Calculated properties

r²SCAN+rVV10 run on Ta3TeI7 (P63mc, No. 186) finished: electron band mass = 1.20 m_e
r²SCAN+rVV10 run on In4SeS3 (Pmn21, No. 31) finished: electron band mass = 0.46 m_e
DFT (r2SCAN) run on GeO2 (I-42d, No. 122) finished: electron band mass = 0.50 m_e
r²SCAN+rVV10 run on CaCeAs2 (R-3m, No. 166) finished: electron band mass = 31.00 m_e
r²SCAN+U run on Ba3Fe2O6 (I4/mmm) finished: electron band mass = 1.20 m_e
r²SCAN+rVV10 run on CsTlGeSeS2 (C2/m, No. 12) finished: electron band mass = 1.10 m_e
DFT (r2SCAN) run on Na3AsO3S (R3c, No. 161) finished: electron band mass = 0.44 m_e
DFT (r2SCAN) run on Cs2KLaF6 (P21/c) finished: electron band mass = 0.51 m_e
r²SCAN+rVV10 run on C9H4MnN2O4 (P21/c) finished: electron band mass = 9.80 m_e
DFT (r2SCAN) run on TlYMo2O8 (P-3m1) finished: electron band mass = 1.70 m_e
HSE06+SOC run on Hg3SeS2 (Cc) finished: electron band mass = 0.03 m_e
r²SCAN+U run on Li2CoMn(PO4)2 (P21/m, No. 11) finished: electron band mass = 37.00 m_e
r²SCAN+rVV10 run on CaI2·6H2O (P321, No. 150) finished: electron band mass = 0.39 m_e
DFT (r2SCAN) run on Y5Nb2O12 (C2/m, No. 12) finished: electron band mass = 2.50 m_e
r²SCAN+rVV10 run on LiPaS3 (C2/m, No. 12) finished: electron band mass = 13.00 m_e
r²SCAN+rVV10 run on Ba3PN (P63/mmc, No. 194) finished: electron band mass = 0.42 m_e
DFT (r2SCAN) run on RbNaAgH3 (P21/m, No. 11) finished: electron band mass = 0.63 m_e
DFT (r2SCAN) run on Cs2TlF5 (C2/m, No. 12) finished: electron band mass = 0.86 m_e
r²SCAN+rVV10 run on Rb3AlS3 (C2/m) finished: electron band mass = 0.38 m_e
DFT (r2SCAN) run on CsIn3O5 (Pnma, No. 62) finished: electron band mass = 0.29 m_e
DFT (r2SCAN) run on CsAgSiF6 (P312) finished: electron band mass = 0.70 m_e
r²SCAN+rVV10 run on C13H8Br3NO (P-1, No. 2) finished: electron band mass = 8.70 m_e
DFT (r2SCAN) run on Ac2ONF (P3m1) finished: electron band mass = 0.35 m_e
r²SCAN+rVV10 run on AgGaSnTe4 (I-4, No. 82) finished: electron band mass = 0.42 m_e